Within r²SCAN, the recoil ejection of SiCl2 from the surface of α-quartz SiO2(0001) with 9.7 geminal silanols per nm², then modified (OH replaced by Cl: 6.3 per nm²) (kick along the outward normal to the group SiCl2 as a whole, which has 2 Si-O bonds to the surface and whose Si lies 3.86 Å below the highest atom, 1.44 nm² cell at 0 K) (remark: on a coarse k-mesh that may miss the band edges) is found to have a calculated band gap of the slab (before the kick) of 6.02 eV.